Simulation summary

Compound & Case & Theory & Remark & Result \\
\hline
Al(N(CH3)2)2Cl adsorbed on Al-terminated D023-ZrAl3(110) & - & detailed balance with unit sticking on RPBE//rev-vdW-DF2 & the same calculation in rev-vdW-DF2 missed its lab check on binding energies & log10 of the desorption rate constant in s⁻¹ at 200 °C 4.7; log10 of the desorption rate constant in s⁻¹ at 300 °C 7.3; log10 of the desorption rate constant in s⁻¹ at 400 °C 9.1 \\
cyclo[C(CH$_{2}$)CHCHCHCH]* on Rh(100) & - & detailed balance with unit sticking on rev-vdW-DF2 & this method missed its lab check on binding energies & log10 of the desorption rate constant in s⁻¹ at 200 °C -24.4; log10 of the desorption rate constant in s⁻¹ at 300 °C -17.0; log10 of the desorption rate constant in s⁻¹ at 400 °C -11.8 \\
N(CH3)3 adsorbed on Al/Ru-terminated RuAl(110) & - & detailed balance with unit sticking on r2SCAN+rVV10//rev-vdW-DF2 & the same calculation in rev-vdW-DF2 missed its lab check on binding energies; the slab's lower magnetic state isn't used & log10 of the desorption rate constant in s⁻¹ at 200 °C 4.5; log10 of the desorption rate constant in s⁻¹ at 300 °C 6.6; log10 of the desorption rate constant in s⁻¹ at 400 °C 8.1 \\
Al(N(CH3)2)F2 adsorbed on Al-terminated Ni2Al3(10-11) & - & detailed balance with unit sticking on r2SCAN+rVV10//rev-vdW-DF2 & the same calculation in rev-vdW-DF2 missed its lab check on binding energies & log10 of the desorption rate constant in s⁻¹ at 200 °C -14.3; log10 of the desorption rate constant in s⁻¹ at 300 °C -8.6; log10 of the desorption rate constant in s⁻¹ at 400 °C -4.7 \\
CH3OH adsorbed on Hf/N-terminated HfN(100) & - & detailed balance with unit sticking on r2SCAN+rVV10//rev-vdW-DF2 & the same calculation in rev-vdW-DF2 missed its lab check on binding energies & log10 of the desorption rate constant in s⁻¹ at 200 °C 5.8; log10 of the desorption rate constant in s⁻¹ at 300 °C 7.5; log10 of the desorption rate constant in s⁻¹ at 400 °C 8.7 \\
cyclo[C(CO)CHCHCHCH] adsorbed on Pt(111) & - & detailed balance with unit sticking on optB88-vdW//rev-vdW-DF2 & the same calculation in rev-vdW-DF2 missed its lab check on binding energies & log10 of the desorption rate constant in s⁻¹ at 200 °C -12.4; log10 of the desorption rate constant in s⁻¹ at 300 °C -6.9; log10 of the desorption rate constant in s⁻¹ at 400 °C -3.0 \\
AlH2(hfac) adsorbed on Al/Cu-terminated η2-CuAl(001) (axes b < c < a) & hfac: hexafluoroacetylacetonate & detailed balance with unit sticking on optB88-vdW//rev-vdW-DF2 & the same calculation in rev-vdW-DF2 missed its lab check on binding energies & log10 of the desorption rate constant in s⁻¹ at 200 °C -18.6; log10 of the desorption rate constant in s⁻¹ at 300 °C -11.9; log10 of the desorption rate constant in s⁻¹ at 400 °C -7.3 \\
Mo(C$_{6}$H$_{6}$)$_{2}$* on Mo(111) & - & detailed balance with unit sticking on rev-vdW-DF2 & this method missed its lab check on binding energies & log10 of the desorption rate constant in s⁻¹ at 200 °C 1.2 \\
CH$_{3}$F adsorbed on the Al-terminated NiAl(100) surface & - & detailed balance with unit sticking on optB88-vdW//rev-vdW-DF2 & the same calculation in rev-vdW-DF2 missed its lab check on binding energies & log10 of the desorption rate constant in s⁻¹ at 200 °C 10.7; log10 of the desorption rate constant in s⁻¹ at 300 °C 11.4; log10 of the desorption rate constant in s⁻¹ at 400 °C 11.8 \\
cyclic adsorbate CH(SiI$_{3}$)CHCHCHCH on the Si termination of HfSi(210) (lattice constants a > c > b) & - & detailed balance with unit sticking on r2SCAN+rVV10//rev-vdW-DF2 & the same calculation in rev-vdW-DF2 missed its lab check on binding energies & log10 of the desorption rate constant in s⁻¹ at 200 °C -8.5; log10 of the desorption rate constant in s⁻¹ at 300 °C -3.8; log10 of the desorption rate constant in s⁻¹ at 400 °C -0.5 \\
cyclo[C(CH$_{2}$)CHCHCHCH]* on Ir(100) & - & detailed balance with unit sticking on rev-vdW-DF2 & this method missed its lab check on binding energies & log10 of the desorption rate constant in s⁻¹ at 200 °C -26.9; log10 of the desorption rate constant in s⁻¹ at 300 °C -18.9; log10 of the desorption rate constant in s⁻¹ at 400 °C -13.3 \\
HI surface species on tetragonal MoSi$_{2}$(110) with Mo and Si in the outermost layer & - & detailed balance with unit sticking on RPBE//rev-vdW-DF2 & the same calculation in rev-vdW-DF2 missed its lab check on binding energies & log10 of the desorption rate constant in s⁻¹ at 200 °C 12.6; log10 of the desorption rate constant in s⁻¹ at 300 °C 13.0; log10 of the desorption rate constant in s⁻¹ at 400 °C 13.2 \\